Calculated properties

Calculations on Li4C2P3N (space group Amm2) with HSE06@PBE yield a theoretical electronic band gap of 1.0 eV. With DFT (PBE), we obtain for monoclinic Ge1 Hf1 N8 Si4 (space group Pm) an E_f of -0.9 eV per atom. With DFT (PBE), we obtain for rhombohedral ScIn₂GaO₆ (scandium indium gallium oxide) (space group R3) an E_f of -2.1 eV per atom. With r2SCAN meta-GGA, we obtain for Al_Si in cubic VPtSi (vanadium platinum silicide) (space group F-43m) (doped with 25% aluminum) (remark: doubtful) a density of states within about 0.4 eV of the Fermi energy of 0.575 states/eV per atom, a spin polarization around the Fermi energy of 54.01 %, a total spin moment per cell of 1.3 μB and a maximum atom-resolved spin moment of 1.636 μB. Calculations on the (110) surface of L10 PdNi (space group P4/mmm) (5.6 Å film) with DFT (PBEsol) yield a mean NN distance of 2.535 angstrom, a z_max − z_min of the slab's atomic positions of 3.822 angstrom and a minimum distance between any two atoms of 2.486 angstrom. Calculations on a (010) slab of monoclinic I1 Li1 O1 Pb1 (space group C2/m) (10.1-Å-thick slab) with DFT (PBEsol) yield a VBM depth below vacuum of 5.7 eV. With DFT (PBE), we obtain for a (010) slab of orthorhombic TiSi (titanium silicide) (space group Cmmm) (4.1-Å-thick slab) a vacuum work function of 3.6 eV. Calculations on a free-standing 2D crystal of orthorhombic F2 O2 W1 (space group Cmcm) (3-layer slab) with DFT-LDA yield a VBM depth below vacuum of 8.8 eV. Calculations on hexagonal C2 N1 Zr3 (space group P6₃22) with r2SCAN meta-GGA (remark: doubtful: it includes the strain energy of another functional's geometry) yield a ΔH_mix relative to ZrN (P63/mmc) and ZrC (P63/mmc) of 12.13 meV/atom. With DFT-LDA, we obtain for a (101) slab of tetragonal NiS (nickel sulfide) (space group P4₂/mmc) (11.4-Å-thick slab) (remark: doubtful: it includes the strain energy of another functional's geometry) a surface energy per unit area of 0.8 J/m^2. With PBE+D3(BJ), we obtain for a sheet of Hf3TaSe8 (space group C2/m) (1 layer) an E_f of -1.1 eV per atom. With PET-OMat-S (machine-learned potential), we obtain for neutral Nᵢ in WC-type NbN (in the niobium-rich limit, using a cell of 36 atoms) a defect formation enthalpy ΔH_f of 6.5 eV.